Simulation summary

| crystal | case | theory | remark | ¹⁷O NMR quadrupolar coupling parameter C_Q [MHz] |
|---|---|---|---|---|
| low-density a-InGaZnO$_4$ (ρ = 4.75 g/cm³) | O atom (bonded to 2 In and 1 Zn; 3.49 Å from the defect) at an O vacancy holding two H (charge +2; as one H on metal and a hydroxyl; the missing O was bonded to 2 In and 1 Ga; nearest metals Ga at 1.7 Å, In at 2.0 Å, In at 2.3 Å, In at 3.6 Å and Zn at 4.6 Å) | HSE06 on r²SCAN geometries | such values missed their lab check; a learned potential made the glass | 4.95 |